formula	system	theory	remark	result
gaseous SeO2Cl2	name: dichlorodioxoselenium	ωB97M-V//ωB97X-D3(BJ)	-	Cl 3p contribution to the orbital occupied by the extra electron at the optimized anion geometry 48 %; O 2p contribution to the orbital occupied by the extra electron at the optimized anion geometry 24 %; Se 4s contribution to the orbital occupied by the extra electron at the optimized anion geometry 15 %; Se 4p contribution to the orbital occupied by the extra electron at the optimized anion geometry 10 %; RMS radius of the excess-electron orbital in the relaxed anion 2.2 Å
the gas-phase protolysis RuOF4 + N2H4 → RuO(NH2NH)F3 + HF	-	ωB97M-V//ωB97X-D3(BJ)	-	Eckart tunneling coefficient of the highest-lying transition state at 100 °C 1; Eckart tunneling coefficient of the highest-lying transition state at 200 °C 1; Eckart tunneling coefficient of the highest-lying transition state at 300 °C 1; Eckart tunneling coefficient of the highest-lying transition state at 400 °C 1
amorphous mixed oxide of indium, gallium and zinc in the atomic proportions 1:3:2	O atom (bonded to 2 Ga and 1 Zn; 3.02 Å from the defect) at an O vacancy (charge +2; the missing O was bonded to 2 Ga and 1 Zn; nearest metals Ga at 2.3 Å, Zn at 2.7 Å, Ga at 3.2 Å, Ga at 3.4 Å and Zn at 3.5 Å)	r²SCAN	such values missed their lab check; a learned potential made the glass	C_Q (e²qQ/h) of ¹⁷O 4.80 MHz; asymmetry parameter η of the electric field gradient tensor 0.74
α-cristobalite SiO2(101) slab with single (Q3) silanols at a coverage of 4.9 nm⁻²	C atom (in C2H7O2Si; bonded to 3 H and Si; one of 2 alike) of the adsorbed product of the step O-SiMe2(NMe2)* + H2O2 → O-SiMe2(OOH)* + HNMe2 (earlier: SiMe2(NMe2)2 binds at O-H and loses NMe2 as HNMe2), coverage 0.61 per nm²	HSE06 ΔSCF on r²SCAN+rVV10 geometries	not checked against measurements; the product may have lower forms	C 1s core-level binding energy minus that of C bonded to 3 H and one Si in SiMe2(NMe2)2(g) 0.42 eV
free-standing MoSi2N4 monolayer with an O adatom	-	r²SCAN+rVV10 + SOC	an unsure charge correction; such values missed their lab check	(1−/2−) level relative to the valence band maximum 1.46 eV; (1−/2−) level's depth below the conduction band minimum 0.44 eV; (-1/-2) charge transition level relative to the vacuum level -4.01 eV
two-atom system of uncharged Cs and Bi in free space	lowest electronic state found, relative to the separate atoms	scalar-relativistic r²SCAN	not checked against measurements; lacks spin-orbit coupling, which matters here	interaction potential at an internuclear distance of 2 Å 10.46 eV; interaction potential at an internuclear distance of 2.2 Å 4.920 eV; interaction potential at an internuclear distance of 2.4 Å 2.211 eV; interaction potential at an internuclear distance of 2.6 Å 0.955 eV; interaction potential at an internuclear distance of 2.8 Å -0.091 eV; interaction potential at an internuclear distance of 3 Å -0.645 eV
gas-phase reaction AlH2(NHtBu) → AlH2(NH2) + Me2C=CH2	-	CCSD(T)//PBE0-D3(BJ)	not checked against measurements	one-step enthalpic barrier at 298 K 315.0 kJ/mol
(2×2) phase of fcc-site O on Ir(111) at 1/4 ML coverage	C atom (in C14H17Ru; bonded to 2 H and C, and to Ir of the surface) of the adsorbed product of the step Ru(EtCp)2 → C14H17Ru* + H* (Ru(EtCp)2 dissociates at a C-H bond of an ethyl's CH3), coverage 0.98 per nm²	PBEsol ΔSCF on r²SCAN+rVV10 geometries	its lab check passed, but had no case like this; the product may have lower forms	C 1s BE (vs. EF, one-point calibration to experiment) 282.95 eV